Calculated properties

formula, case, functional, average effective coordination number of Sc, mean bond distance of Sc to its bonded neighbours [angstrom], average effective coordination number of Hf, mean bond distance of Hf to its bonded neighbours [angstrom], average effective coordination number of Zr, mean bond distance of Zr to its bonded neighbours [angstrom]
"Hf0.5Zr0.5O2 (polar orthorhombic, No. 29) doped with Sc and Ta on 6.25% and 6.25% of the cation sites respectively", "σ = 0, single SQS configuration, Hf14Zr14Sc2Ta2O64", r2SCAN+rVV10, 6.6, 2.154, 6.7, 2.130, 6.8, 2.143